formula	symmetry	case	functional	remark	result
ordered Hf2.5Zr0.5C2N	C2/m	-	r²SCAN	-	DOS near E_F (about ±0.4 eV) 0.153 states/eV per atom
Ag5Te2Se	C2/c	-	LDA	doubtful: the average over energy may be far from the value at the Fermi level itself, and can even change the other way	DOS near E_F (about ±0.4 eV) 0.368 states/eV per atom
TaNb2ReS8	P-6m2	-	MS1	-	DOS near E_F (about ±0.4 eV) 0.612 states/eV per atom
Sn5Ge10Pb	P3m1	-2% biaxial strain parallel to (0001)	r²SCAN	-	DOS near E_F (about ±0.4 eV) 0.113 states/eV per atom; average in-plane stress (tensile positive) -2.679 GPa